Computed values

theta-Al2O3 [C2/m], S on O's site next to a vacancy of O, in the lowest form on its migration path by PBEsol (remark: not checked against measurements) → relaxation volume in charge state 0 7.4 Å³
monoclinic HfO<sub>2</sub> [P2<sub>1</sub>/c], fluorine incorporated on the oxygen sublattice adjacent to indium incorporated on the hafnium sublattice, ground-state configuration in each charge state by HSEsol (remark: not checked against measurements) → relaxation volume in charge state 0 3.0 Å³, dE_f/dε for biaxial strain in the (001) plane, tension positive, q = 0 -44 meV/%, strain coefficient of the formation energy for uniaxial stress along [100], tension positive, charge state q = 0 -21 meV/%